Calculated properties

PBE0-D3(BJ)//ωB97X-D3(BJ) predicts that the gas-phase dissociative ionization e⁻ + CF3CF=CH2 → CF3CFCH⁺ (rearranged) + H + 2 e⁻ (parent molecule: 2,3,3,3-tetrafluoropropene) has a thermochemical threshold at 0 K of 12.48 eV.